First-principles data

| compound | case | functional | remark | result |
|---|---|---|---|---|
| amorphous HfO2 | Ag on Hf's site, mean over sites | DFT-HSE06 | this method missed its lab check; a learned potential made the glass | ε_vert(0→-1) − E_VBM 2.93 eV; vertical trap depth below the conduction band edge for q = 0 → -1 2.69 eV; ε_vert(-1→-2) − E_VBM 3.05 eV; vertical trap depth below the conduction band edge for q = -1 → -2 2.57 eV; ε_vert(-2→-1) − E_VBM 0.71 eV; vertical trap depth below the conduction band edge for q = -2 → -1 4.91 eV |
| melt-quenched amorphous O-La (40 at.% La, balance O) | Au_i center, avg. over sites | DFT-HSE06 | this method missed its lab check; a learned potential made the glass | ε_vert(0→-1) − E_VBM 3.56 eV; vertical trap depth below the conduction band edge for q = 0 → -1 1.17 eV; ε_vert(-1→0) − E_VBM 0.40 eV; vertical trap depth below the conduction band edge for q = -1 → 0 4.34 eV |
| melt-quenched amorphous O-Sr-Ti (20 at.% Sr and 20 at.% Ti, balance O) | Li_i center, avg. over sites | DFT-HSE06 | this method missed its lab check; a learned potential made the glass; only 2 of 6 sites gave a value | ε_vert(0→+1) − E_VBM 2.71 eV; vertical trap depth below the conduction band edge for q = 0 → +1 2.19 eV |
| amorphous TiO2 | Si on Ti's site, mean over sites | DFT-HSE06 | this method missed its lab check; a learned potential made the glass | ε_vert(+1→0) − E_VBM 2.55 eV; vertical trap depth below the conduction band edge for q = +1 → 0 1.68 eV |